Formula & Space group & System & Theory & Remark & Result \\
\hline
SnF4(001) & - & ligand transfer F* + AlCl(CH3)2 → CH3* + AlFCl(CH3), which hands CH3 to a top Sn atom (originally bonded to 6 F), 1.65 nm² cell & RPBE//r²SCAN+rVV10 & r2SCAN+rVV10 missed its lab check on barriers; a higher saddle may lie on the way; the barrier may be largely the molecule's release from another site & intrinsic activation energy (relative to the adsorbed reactant) 0.67 eV; energy of the TS referenced to the separated reactants 0.89 eV; energy barrier of the back reaction from the adsorbed products 2.68 eV; effective barrier including desorption, defined as the largest rise from any state to a later state 0.89 eV \\
the reaction Ru(CO)5(g) + Al(CH3)3(g) → RuAl(s) + 3/2 C2H6(g) + 5 CO(g) & - & - & r²SCAN+rVV10//rev-vdW-DF2 & this method missed its lab check, putting depositions too far uphill & reaction energy from total electronic energies 1.25 eV; Δ$_r$G at 200 °C, p$_i$ = 1 bar for every gas -1.49 eV; Δ$_r$G at 300 °C, p$_i$ = 1 bar for every gas -2.03 eV; Δ$_r$G at 400 °C, p$_i$ = 1 bar for every gas -2.55 eV \\
SiC & P63mc & recoiling C atom, 4H polytype, on one of the polytype's inequivalent sites, bonded to 4 Si, 192-atom cell at 0 K, kicked about 3° off the line of one of its bonds, away from that neighbour, 68° from pointing at a bonded neighbour, 112° from the c axis, on a line that passes 1.6 Å from the Si atom 3.2 Å ahead & r²SCAN molecular dynamics & not checked against measurements & minimum recoil energy to leave any persistent lattice defect 21.6 eV; TDE for Frenkel pair production (PKA or any other atom) 21.6 eV \\
initially bare diamond(100), with symmetric dimers (2×1), after adsorbing 15.8 HF per nm² & - & 1.01 nm² cell & r²SCAN+rVV10 & from a provisional projection; r2SCAN+rVV10's magnetism here may be an artefact & mean F-H ICOHP for added fluorine bonded to 1 H -8.94 eV; mean fluorine–hydrogen bond order (ICOBI) for added fluorine bound to 1 H 0.61 \\
interstitial H near the interface of amorphous Al2O3 on amorphous SiO2 & - & 2.6 Å into the amorphous Al2O3 from interface 1, bonded to 1 O at charge +1, bonded to 2 Al at charge -1, Fermi level at the VBM of amorphous Al2O3, against H2 molecules & HISS & one site in one model; includes a wider rearrangement of the stack; the H stays a proton, with its electrons on the stack's own atoms; not checked against measurements & defect formation energy in charge state 0 1.81 eV \\
γ-InSe in space group R3m with Zn on 6.25% of its In sites, N(Zn) = 1.1×10²¹ cm⁻³ & - & bulk layered host, neutral dopants in periodic supercell geometry at the site neighboring 3 Se and 1 In (bottom half of the layer in z), lattice held at undoped r2SCAN+rVV10 values, site sym. 3m, w/o SOC & r²SCAN on r²SCAN+rVV10 geometries & not checked against measurements; another form is close in energy, and other methods may prefer it & Fermi level position below the valence band maximum of the undoped host at the same hole concentration with a jellium background 0.462 eV \\
bixbyite In2O3 & Ia-3 & Ge on In's site next to N on O's site, in its lowest form at each charge & hybrid DFT (HSE06) & an unsure charge correction; its two charges lie on unlike sites or axes; not checked against measurements & pressure coefficient of ε(+3/0) − E$_V$ -28 meV/GPa; d[E$_C$ − ε(+3/0)]/dP 65 meV/GPa \\
hydroxylated monoclinic HfO2(-111), with 2.3 terminal OH and 2.3 bridging OH per nm² & - & band of the Hf-O stretch of OH bonded to two Hf (mixed with the bend of OH bonded to two Hf; the higher in wavenumber of 2 such; one mode per cell) at the reacting site before the step O-HfCl3* + H2O → O-HfCl2(OH)* + HCl (earlier: HfCl4 binds at O-H and loses Cl as HCl), 1.3 nm² cell & r²SCAN+rVV10 & such values missed their lab check in r2SCAN+rVV10; less sure, as it couples to atoms that were held & wave number (harmonic) 605 cm^-1 \\
t-ZrO$_2$ (space group P42/nmc) with 1.56% of the anion sites occupied by S & - & relaxed lattice, Zr$_{32}$O$_{63}$S simulation cell & HSE06 on r²SCAN+rVV10 geometries & the same calculation in r2SCAN+rVV10 missed its lab check & energy relative to the polar o-phase (Pca2_1) 39.1 meV per formula unit \\
CuCl(110) surface & - & reaction Cu* + Cl* + pyridine(g) → Cu vacancy + CuCl(py)(g) (py = pyridine) at a top Cu atom (originally bonded to 3 Cl), cell area 1.60 nm² & r²SCAN+rVV10 & not checked against measurements; the whole slab distorted, so it may not be the real surface & overall reaction energy, normalized per atom removed 0.75 eV \\
gaseous Hf(NMe2)2(NEtMe) & - & name: bis(dimethylamido)(ethylmethylamido)hafnium & binary-encounter-Bethe (BEB) theory on G0W0 levels//ωB97X-D3(BJ) & not checked against measurements & maximum total electron-impact ionization cross section 35.2 Å²; electron energy at the ionization cross section maximum 70 eV \\
gas-phase insertion reaction of GeH$_2$ with MoCl$_5$ giving Mo(GeH$_2$Cl)Cl$_4$ & - & - & ωB97X-D3(BJ) & the bond is only partly broken in the product & Hirshfeld partial charge on Mo in the reaction product 0.51 e; Hirshfeld partial charge on Ge in the reaction product 0.26 e \\
amorphous oxide of Ga and Zn in the atomic ratio 2:1 & - & O atom (bonded to 1 Ga and 2 Zn; 2.17 Å from the defect) at an O vacancy holding one H (charge +1; as H on metal; the missing O was bonded to 2 Ga and 1 Zn; nearest metals Ga at 2.1 Å, Zn at 2.4 Å, Ga at 2.5 Å, Ga at 2.6 Å and Zn at 3.2 Å) & DFT (r2SCAN) & such values missed their lab check; a learned potential made the glass & ¹⁷O C_Q 6.08 MHz; η$_Q$ 0.77 \\
reaction SiH(CH3)3* → SiH(CH3)2* + CH3* on Ru(0001) precovered with 3.1 Me-amd per nm² & - & 1.59 nm² cell, Me-amd: N,N'-dimethylacetamidinate & RPBE//rev-vdW-DF2 & the barrier may be too high, as the path starts above the reactants' lowest state; the barrier may be too low, as DFT didn't follow the whole path; the reactant is unbound in this method, so this means little & energy barrier for the surface reaction from the adsorbed initial state 3.55 eV \\
reaction Mo(N(CH3)2)(NH2)* → Mo(N(CH3)2)* + NH2* on β-Mo2N(001) & - & - & non-spin-polarized r²SCAN+rVV10//rev-vdW-DF2 in VASP & the same calculation in rev-vdW-DF2 missed its lab check; these minima needn't be the lowest & E$_a$,fwd (from the adjacent pre-TS minimum) 1.072 eV; reverse activation barrier from the local minimum immediately after the transition state 0.165 eV \\
β-Ga$_2$O$_3$ & C2/m, no. 12 & cadmium-on-gallium substitution, charge +1, spin 1, on the Ga site with 6 O at a mean 2.00 Å, about Cs symmetry, nucleus: O with 2 Ga at 1.83 Å and 1 Cd at 2.06 Å, 3.14 Å from the atom with the most spin & hybrid DFT (HSE06) & - & integrated p spin density inside the atomic PAW sphere 0.137 electrons \\